Within v2-sregTM, Ba8ZnGa2 (C2/m) is found to have a mean density of states in a window of roughly ±0.4 eV centred on E_F of 1.071 states/eV per atom.
Al substituting for Au in TiAu2 (I4/mmm) (1 in 18) was studied in DFT (PBEsol), where its mean density of states in a window of roughly ±0.4 eV centred on E_F equals 0.808 states/eV per atom, its DOS spin polarization near E_F equals 23.05 %, its M_tot per cell equals 3.97 μ_B and its max. atomic spin moment m_s equals 0.486 μ_B.
A neutral Zn vacancy in Mg-Zn-Sn compound Mg3Zn2Sn (P4/mmm) (54-site supercell) was studied in r2SCAN meta-GGA (remark: doubtful), where its mean density of states in a window of roughly ±0.4 eV centred on E_F equals 0.299 states/eV per atom.
the V-Ir compound V7Ir (I4/mmm) was studied in DFT (PBEsol), where its mean density of states in a window of roughly ±0.4 eV centred on E_F equals 0.960 states/eV per atom.